{"formula": "C dangling bond with three Si back-bonds and added NH₂ near the SiO₂ interface on the polar faces of 4H-SiC", "case": "interface 2 (SiO₂ on the carbon face, (000-1), of 4H-SiC), 1.0 Å into the 4H-SiC", "xc": "HSE06 hybrid DFT", "remark": "one site in one model; a lower structure may be missing; its depth differs with its charge; this method missed its lab check", "thermodynamic charge-state transition energy (+1/0) measured from the valence band top of 4H-SiC [eV]": 0.60}